- TaBr5 + GeH3 → TaBr4 + GeH3Br (abstraction, gas phase): ωB97X-D3(BJ) Ta-Br distance (reacting bond in the first reactant) 2.46 Å, Ta-Br Mayer bond order (reacting bond in the first reactant) 1.15, Hirshfeld charge on the Ta in the first reactant 0.48 e